DFT results

AuRu2Sc3 [P4/mmm] / r2SCAN, with independent particles / Im(ñ) of the film at 365 nm: 2.17 / real part of the film's complex refractive index at 365 nm: 3.06
Co5MgSc12 [Immm] / Meep, on r2SCAN / image contrast of the mask's dense lines: 93.8 % / mask's best-focus shift between two pitches: 11.6 nm
MnBaTeO6 [P312], temperature: 300 / Boltzmann equation in PET-OMat, on a structure that the potential relaxed and DFT didn't (remark: without scattering by spins) / direction-averaged lattice thermal conductivity at room temperature from the phonon BTE with a machine-learning interatomic potential: 5.40 W/(m·K) / highest principal lattice thermal conductivity at room temperature from the Peierls–Boltzmann equation with a machine-learned force field: 6.27 W/(m·K) / MLIP-BTE phonon thermal conductivity at room temperature, minimised over all directions: 3.64 W/(m·K) / κ_L,max/κ_L,min at room temperature (MLIP, BTE): 1.72 / directionally averaged lattice thermal conductivity κ_L of the isotopically pure crystal at room temperature from the phonon BTE with an ML potential: 5.45 W/(m·K) / κ_L along a at room temperature (MLIP, BTE): 6.27 W/(m·K)
LaPd2Al2 [P4/nmm] / phonons alone in r2SCAN, at 300 K / electron λ_mfp (300 K, r2SCAN): 2.9 nm